DFT results

With HSE06 hybrid DFT, we obtain for KNiRuBr6 in P312 a theoretical least direct gap of 1.94 eV.